First-principles data

amorphous InGaZnO4 of low density (5.24 g/cm³), Ga atom (bonded to 4 O at 1.83 to 1.87 Å), defect-free, quenched sample 4 / HSE06 on r2SCAN geometries (remark: such values missed their lab check; a learned potential made the glass) / quadrupole coupling C_Q of ⁷¹Ga: 12.0 MHz